Computed values

| formula | system | functional | remark | result |
|---|---|---|---|---|
| Si | defect pair of a fluorine interstitial and a carbon interstitial ($\mathrm{F_{i}}$–$\mathrm{C_{i}}$), charge 0, spin 1/2, about Cs symmetry, nucleus: Si with 4 Si at 2.32 to 2.36 Å, 3.29 Å from the atom with the most spin, mean of 2 alike | PBEsol on HSE06 geometries | sensitive to the k-mesh; the isotropic part lacks core polarization | ²⁹Si a$_{iso}$ -19.3 MHz; anisotropic ²⁹Si hyperfine constant b (A∥ = a + 2b) -4.05 MHz |
| dissociation of SiIN(CH$_3$)$_2$* into SiN(CH$_3$)$_2$* and I* on the Si-terminated HfSi(210) surface (lattice parameters b < c < a) | - | harmonic transition-state theory on optB88-vdW//rev-vdW-DF2 | the same calculation in rev-vdW-DF2 missed its lab check on barriers; no saddle was found on the path | log10(k$_1$/s⁻¹), forward step, T = 200 °C 11.5; log10(k$_1$/s⁻¹), forward step, T = 300 °C 11.8; log10(k$_1$/s⁻¹), forward step, T = 400 °C 12.1; log10(k$_{rev}$/s⁻¹) at 300 °C, per site at unit coverages 9.9 |